DFT results

Crystal  Case  Theory  Remark  Result
a-HfO<sub>2</sub> (6.7 OH/nm²)  reaction [C4H9S]* + HfCp(OMe)3 → OMe* + [C4H9S]Hf(C5H5)(OMe)2 (HfCp(OMe)3 = (cyclopentadienyl)trimethoxohafnium) at a full inhibitor layer of butanethiol (bound by BuSH + OH* → C4H9S* + H2O; 3.3 per nm²), lateral cell area 1.19 nm², under 10 Pa of gas  transition-state theory on ωB97M-V//r2SCAN+rVV10  not checked against measurements; from a constrained structure, not a true saddle; one patch of a glass that a learned potential made; with estimated vibrations  log10 of the rate constant of the reaction from the adsorbed state in s⁻¹ (250 °C) 7.3; log10 of the reaction probability per collision (250 °C) -4.1
NH<sub>2</sub>-terminated α-cristobalite SiO<sub>2</sub>(101) (4.9 NH<sub>2</sub>/nm²)  reaction Mo(CO)6 → MoC6O6(NH2)* (in which the surface's Si-N bond parts, with what it took from the surface in brackets), lateral cell area 1.63 nm², under 10 Pa of gas  transition-state theory on rev-vdW-DF2//r2SCAN+rVV10  this method missed its lab check on sticking probabilities; the slab has a lower form; the surface is metastable, as it has a lower form; with estimated vibrations  log10 of the rate constant of the reaction from the adsorbed state in s⁻¹ (250 °C) -0.6